Computed values

1. La$_2$Ni$_2$SnSiAs$_2$ (space group P4mm): HSE06 (remark: without LO-TO splitting) highest Γ-point phonon frequency 350 cm^-1
2. GaLuO$_3$ (space group R3m): MACE-MPA-0 (machine-learned potential) (remark: without LO-TO splitting) highest Γ-point phonon frequency 678 cm^-1
3. Li$_2$HfF$_6$ (space group P-31m): PBEsol (remark: without LO-TO splitting) highest Γ-point phonon frequency 580 cm^-1
4. Ag$_2$HfSe$_3$ (space group C2/m): PET-OMat-S (machine-learned potential) (remark: without LO-TO splitting) highest Γ-point phonon frequency 217 cm^-1
5. Co2Ga2Se5 (space group P-3m1): rVV10 (remark: without LO-TO splitting) highest Γ-point phonon frequency 277 cm^-1
6. CaOsCoC2 (space group I-4m2): HISS (remark: without LO-TO splitting) highest Γ-point phonon frequency 656 cm^-1
7. Ca$_3$La$_6$BC$_2$Pb$_3$ (space group C2/m): MACE-MPA-0 (machine-learned potential) (remark: without LO-TO splitting) highest Γ-point phonon frequency 368 cm^-1
8. PoSbBr (space group P3m1): rev-vdW-DF2 (remark: without LO-TO splitting) highest Γ-point phonon frequency 165 cm^-1